Computed values

cubic boron monoarsenide, chlorine interstitial defect, charge state +1
functional: DFT-r2SCAN
remark: rough, as an atom is too loosely held to be harmonic
bond-stretching force constant k between Cl and its nearest B neighbor: 15.4 eV/Å²
bond-stretching force constant k between Cl and its nearest As neighbor: 17.1 eV/Å²
radial Cl–B force constant k_r (2nd closest neighbouring B atom): 3.6 eV/Å²
radial Cl–As force constant k_r (2nd closest neighbouring As atom): 6.5 eV/Å²